Simulation summary

PBE run on Hf2VN3 in P-3m1, no. 164, +2.4% biaxial strain in the (11-20) plane finished: DOS near EF (about ±0.4 eV) = 0.480 states/eV per atom, strain-induced change in total energy = 14.20 meV per atom, half-trace of the in-plane stress tensor (compression negative) = 9.050 GPa
revPBE run on ordered Ba0.5Ca0.5NbO3 in P4/mmm, no. 123, -1.5% biaxial strain in the (001) plane finished: strain-induced change in total energy = 6.764 meV per atom, half-trace of the in-plane stress tensor (compression negative) = -5.536 GPa
r2SCAN+rVV10 run on In3AlN4 in R-3m finished: calculated lowest direct bandgap = 1.373 eV
PBEsol run on AgHF2 in R-3m, no. 166 finished: electron effective mass m* = 0.55 m_0
PBEsol run on FeAlO2Cl2, two-dimensional (2D) nanosheet (remark: not the ground state) finished: unit-cell parameter a = 3.180 angstrom, lattice parameter b = 3.694 angstrom, average nearest-neighbour interatomic distance = 2.042 angstrom, thickness d from the bottommost to the topmost atom = 5.109 angstrom
PBEsol run on Ti5Co11 in P4mm, no. 99, +1.6% biaxial strain in the (100) plane, other dimensions held finished: DOS near EF (about ±0.4 eV) = 1.151 states/eV per atom, near-EF spin polarization = -37.75 %, largest on-site spin moment = 1.170 μ_B, strain-induced change in total energy = 6.468 meV per atom, half-trace of the in-plane stress tensor (compression negative) = 6.289 GPa
PBEsol run on ordered Sc0.25Al0.25In0.5N in P2/m, no. 10 finished: calculated VBM–CBM gap = 0.93 eV
PBE+D3(BJ) run on ReSTe in P-6m2, no. 187, at 4 GPa finished: DOS near EF (about ±0.2 eV) = 0.847 states/eV per atom
PBEsol run on alpha-Zr in P63/mmc, no. 194 finished: lowest Γ-point phonon frequency excluding acoustic modes (imaginary reported as negative) = 67.21 cm^-1
PET-OMat-S (machine-learned potential) run on PtNiAl3 in P3m1 finished: average volume per atom = 15.1 A^3/atom
PBE run on alpha-quartz GeO2 in P3121, at 5 GPa finished: unit-cell parameter a = 4.848 angstrom, unit-cell parameter c = 5.683 angstrom, volumetric mass density = 4.505 g cm⁻³, average nearest-neighbour interatomic distance = 1.772 angstrom, average nearest-neighbor distance at the 4-coordinate Ge site = 1.776 angstrom [experiment: GeO2 (low-quartz structure, hexagonal, P3121) at ambient pressure: a = 4.97, c = 5.65 Å; GeO2 (α-quartz type, P3121) at ambient pressure: density = 4.228 g/cm³ (298 K)]
PBEsol run on ordered Hf0.25Zr0.25Ti0.5O2 in Pmm2, no. 25, +1.5% shear strain between [001] and [010] finished: calculated VBM–CBM gap = 2.06 eV